{"formula": "tetragonal KTl₄F₅", "sg": "I4/m", "xc": "r2SCAN", "ΔHf [eV atom⁻¹]": -2.06}
{"formula": "HgUO3", "sg": "Pm-3m", "xc": "r²SCAN+D4", "maximum local moment m_max [μB]": 0.60, "magnetisation μ0M [T]": 0.04, "magnitude of the spin polarisation of the Fermi-level density of states [%]": 35, "energetic preference for ferromagnetism over the lowest-lying alternative ordering [meV per magnetic atom]": 10}
{"formula": "tetragonal ThSbAs", "sg": "I4/mmm", "xc": "PBEsol", "resistivity ρ at 300 K [μΩ-cm]": 13.3}
{"formula": "trigonal Bi₂Sn₂S₅", "sg": "P3̄m1", "xc": "r²SCAN+rVV10", "volume [Å³ per atom]": 25.3}
{"formula": "trigonal Nb₂PI₂", "sg": "P3̄m1", "xc": "r²SCAN+rVV10", "calculated bandgap [eV]": 0.00}
{"formula": "BaSrTiO4", "sg": "I4mm", "xc": "HSE06", "calculated min. direct gap [eV]": 3.59}
{"formula": "monoclinic AgNbO₃", "sg": "C2/m", "xc": "r²SCAN, of the electrons alone, at long wavelengths", "refractive index": 2.171, "birefringence Δn": 0.211}
{"formula": "monoclinic Hg₂As₃I", "sg": "C2/c", "xc": "r²SCAN+rVV10", "D_calc [g/cc]": 7.80, "ΔE vs. competing phases [meV/atom]": -20, "E_coh per atom [eV atom⁻¹]": 2.15}
{"formula": "Pb3InPSe3", "sg": "R3m", "xc": "rev-vdW-DF2", "ΔHf [eV atom⁻¹]": -0.41}
{"formula": "trigonal BiTe₂", "sg": "P3̄m1", "xc": "r2SCAN", "total magnetic moment per atom [μ_B/atom]": 0.00}
{"formula": "cubic MgHg", "sg": "Pm3̄m", "case": "wavelength: 633, thickness: 10", "xc": "PBE", "C*": 10, "solar-weighted absorptance of a planar surface [%]": 12, "T_vis (daylight, 10 nm thick film) [%]": 35, "width of the photon-energy interval showing hyperbolic behaviour [eV]": 0.00, "polarised reflectance contrast ΔR at 633 nm [points]": 0}
{"formula": "triclinic NaAsF₆", "sg": "P1", "xc": "r2SCAN", "D_calc [g/cc]": 3.15}